Computed values

We ran r2SCAN meta-GGA on substitutional Mg on the In site at the In-core 30° Shockley partial in indium monophosphide (F-43m) (Burgers vector 1/6⟨112⟩, line along ⟨110⟩, glide plane (111), core structure: glide set, with its core atoms paired along the line, one defect per 16.7 Å of line) and found that its distance from Mg to its nearest atom (at the core, charge +1) is 2.45 Å, its Löwdin charge of Mg (at the core, charge +1) is 1.42 e, its distance of its best site from the core's centre (charge +1) is 0.8 Å and its excess Voronoi volume of its best site in the clean core (charge +1) is 5.0 %. When Mg_Al substitutional defect at a 90° Shockley partial with As core in aluminium arsenide (F-43m) (Burgers vector 1/6⟨112⟩, line along ⟨110⟩, glide plane (111), core structure: glide set, with the double-period reconstruction, one defect per 16.1 Å of line) is calculated with r2SCAN meta-GGA, the distance from Mg to its nearest atom (in the bulk, charge -1) is 2.55 Å and the Löwdin charge of Mg (in the bulk, charge -1) is 1.44 e.